crystal & symmetry & case & functional & remark & energy of substitution [eV] \\
\hline
MgCu2-type ZrV2 & - & Hf on the Zr site (Hf_Zr), 1 out of 8 & GGA-PBEsol & - & -0.06 \\
TaNb2C3 & #164 & W on the Nb site (WNb), 1 out of 8 & PET-MAD-S 1.6 (machine-learned potential) & - & 1.74 \\
ordered In0.25Al0.75As & #139 & Ge on the Al site (GeAl) (site 2 of 2), 1 out of 12 & GGA-PBEsol & - & 0.57 \\
LuNbSe4 & #187 & Ti on the Nb site (TiNb), -1% (0001) epitaxial strain, dopant fraction 1/4 & GGA-PBE & doubtful: it includes the strain energy of another functional's geometry & -0.34 \\
Ga6N5P & #8 & O on the N site (ON) (site 3 of 5), 1 out of 10 & r²SCAN & - & -1.06 \\
HfSnS4 & #74 & Ga on the Sn site (GaSn), 1 out of 4 & PET-OMat-S+D3(BJ) (machine-learned potential) & - & 0.58 \\
PtTe & #166 & Ga on the Pt site (GaPt), 1 out of 14 & GGA-PBE & doubtful: it includes the strain energy of another functional's geometry & 0.43 \\
Sc2InN3 & #139 & O on the N site (ON) (next to 4 In and 2 Sc), 1 out of 15 & GGA-PBE & doubtful & -2.52 \\